First-principles data

Within r²SCAN, a neutral interstitial hydrogen atom (H_i) in ordered HfSn0.5Ge0.5O4 (space group P2/m) (24-atom supercell, referenced to the pure elements) is found to have a defect formation energy of 1.3 eV.